Simulation summary

Compound & Space group & Theory & Remark & Result \\
\hline
Cs2TcBr5Cl & I4mm & r²SCAN+rVV10 & - & mean Tc spin magnetic moment including the spin polarization it induces 3 Bohr magnetons \\
Fe1 Mg2 O6 Ta1 & P2_1/m, no. 11 & r2SCAN meta-GGA & - & mean Fe spin magnetic moment including the spin polarization it induces 4.88 Bohr magnetons \\
F6 Fe1 H8 N2 Na1 & Fm-3m, no. 225 & r²SCAN+U & - & mean Fe spin magnetic moment including the spin polarization it induces 5 Bohr magnetons \\
In1 Mo1 O6 Sb1 & P4_2nm, no. 102 & r2SCAN meta-GGA & - & mean Mo spin magnetic moment including the spin polarization it induces 2 Bohr magnetons \\
Ba3 Ir1 O6 Zn1 & C2/c, no. 15 & r2SCAN meta-GGA & - & mean Ir spin magnetic moment including the spin polarization it induces 1 Bohr magnetons \\
NbCo & Pnma & r2SCAN meta-GGA & With all its spins parallel, the crystal lies 40 meV per spin above this order in r2SCAN, which is far less than in the model. So its spins don't follow the model, and none of these values can be relied on & mean Co spin magnetic moment including the spin polarization it induces 0.73 Bohr magnetons \\
Cu1 F1 Na1 O4 S1 & C2/c, no. 15 & r²SCAN+U & - & mean Cu spin magnetic moment including the spin polarization it induces 1 Bohr magnetons \\
Au2 Br6 Tc1 & C2/c, no. 15 & r²SCAN+rVV10 & - & mean Tc spin magnetic moment including the spin polarization it induces 3 Bohr magnetons \\